First-principles data

the intermediate in the aqueous cleavage of the Si-C bond of Si(OH)3-CH2CH2SiH3 (a cluster model of SiC or SiCO) by acid hydrolysis with H3O⁺, 3 further explicit waters, etchant at 1 mol/L, dissociative path; at this point: with the bond broken and nothing in its place / B3LYP-D4/C-PCM / silicon–carbon separation along the bond to the leaving group 4.252 Å
wurtzite ZnO in P63mc, vacancy of O, net spin 1 μB at charge +1 and 0 μB at charge 0 / DD-r2SCAN + one-dimensional multiphonon theory with HSE06 coupling (remark: one charge is never the lowest (negative U); from an extrapolated curve; near or past the s-wave limit, so it only shows fast capture; such values missed their lab check badly, and real capture can be far faster) / direct multiphonon electron capture cross-section at 300 K, charge state +1 2.6e-12 cm²
bare (111) surface of Cu₂O, ordered monolayer of the carboxylic acid C19H38O2 (R-COOH → RCOO* + H*, R = octadecyl, H* on a surface anion), molecular coverage 3.23 nm⁻², 1 per periodic cell / rev-vdW-DF2 (remark: this kind of calculation missed its lab check; such tilts were far too large; a non-stoichiometric surface may be more stable; protons moved, so the layer isn't quite the equation's product; includes a rearrangement of the surface) / chain tilt angle from the surface normal 52 degrees
amorphous In-Ga-Zn oxide (In:Ga:Zn = 10:1:1), In atom (bonded to 5 O; 2.98 Å from the defect) at interstitial H (charge -1; as a hydroxyl; nearest metals In at 2.6 Å, In at 2.6 Å, In at 2.8 Å, In at 2.9 Å and In at 3.0 Å) / DFT (r2SCAN) (remark: such values missed their lab check, which had only other elements; a learned potential made the glass; it may ionize in a larger cell; metals trap two of the electrons, and in HSE06 such forms are almost never as stable as charge +1; includes a lasting rearrangement of the glass) / indium-115 quadrupolar coupling C_Q 230 MHz / EFG tensor asymmetry 0.44